Task: estimate the rev-vdW-DF2 result for H2 adsorbed on the Ru(0001) surface with 1.3 preadsorbed EtCp ligands per nm² (cell cross-section 1.59 nm^2) (remark: an adsorbed state may be short-lived).
Answer: d(H_ads–Ru_surf), shortest 1.72 Å and intra-adsorbate H–H bond length 0.95 Å